Calculated properties

TaZrHfS6 (space group Cm, monoclinic), free-standing 2D crystal, 1-layer slab
functional: rev-vdW-DF2
cleavage energy: 0.36 J m⁻²

Sr2Cu2ZnO2Se2 (space group I4/mmm), (100) surface, 8.1 Å film
functional: EV93
electron affinity (EA): 2.88 eV

Hf2ScYP4 (space group P2/m, monoclinic), neutral antisite Hf on the Sc sublattice (Hf_Sc), 32-atom simulation cell, with respect to the elemental phases
functional: GGA-PBEsol
formation energy E_f: 0.70 eV

MgP2 (space group Cmce, orthorhombic)
functional: MVS
calculated largest spacing between adjacent energy levels near the Fermi level: 1.218 eV
calculated E_gap (HOMO-LUMO): 1.218 eV

AlB2N3 (space group P-4m2, tetragonal), Si incorporated on the B sublattice (Si_B) (site 2 of 2), doped with 25% silicon
functional: vdW-DF-cx
calculated largest spacing between adjacent energy levels near the Fermi level: 2.291 eV
calculated E_gap (HOMO-LUMO): 0.000 eV

Pt3MgO8 (space group R-3m, rhombohedral), free-standing 2D crystal, 2L
functional: GGA-PBEsol
E_vac − E_F: 7.48 eV

TiPt4Ni3Si8 (space group Pm), neutral Ni-on-Pt antisite (site 2 of 4), 32-atom cell
functional: AM05
DOS within ~0.4 eV of E_F: 0.434 states/eV per atom

AgInTe2 (space group Pna21), (010) surface, 4.5 Å film
functional: GGA-PBEsol
calculated energy band gap: 1.66 eV
expt.: bulk AgInTe2 (chalcopyrite, I-42d): band gap = 0.97 eV (300 K)

Zn6Ag3Au2 (space group C2/m, monoclinic), (001)-oriented surface, 10.0-Å-thick slab
functional: r²SCAN
E_vac − E_F: 4.52 eV

Ru6ZrP4 (space group P-6m2, hexagonal), neutral P-site vacancy (V_P) (6-fold site), 33-atom simulation cell, with respect to the elemental phases
functional: PET-OMat-S (machine-learned potential)
formation energy E_f: 4.04 eV

ZrNb5N6 (space group R32), neutral Nb-on-Zr antisite, 48-atom cell
functional: HSE
DOS within ~0.4 eV of E_F: 0.224 states/eV per atom

CrLiBr4 (space group P2/m, monoclinic), free-standing 2D crystal, 2L
functional: TASK
largest atomic spin magnetic moment: 3.349 μ_B

CuHfSc2, (110) slab, ≈9-Å-thick layer with the outermost Cu substituted by Mn, indices in the ordered crystal's lattice basis
functional: HSE
DOS within ~0.2 eV of E_F: 0.792 states/eV per atom
spin polarization ratio near the Fermi energy: 17.51 %
largest atomic spin magnetic moment: 4.356 μ_B

Bi2ZnRa2 (space group C2/c, monoclinic), neutral Zn interstitial (Zn_i), 30-atom simulation cell, with respect to the elemental phases
functional: HSE
remark: doubtful: it includes the strain energy of another functional's geometry
formation energy E_f: 1.05 eV

VMoCr2N4 (space group P-6m2, hexagonal)
functional: OFR2
DOS within ~0.4 eV of E_F: 0.509 states/eV per atom

fcc rhodium metal, substitutional Mn (Mn_Rh), 1 in every 27 substituted
functional: GGA-PBEsol
DOS within ~0.4 eV of E_F: 1.306 states/eV per atom
spin polarization ratio near the Fermi energy: 4.67 %
net spin magnetization integrated over the cell: 0.891 μ_B
largest atomic spin magnetic moment: 2.636 μ_B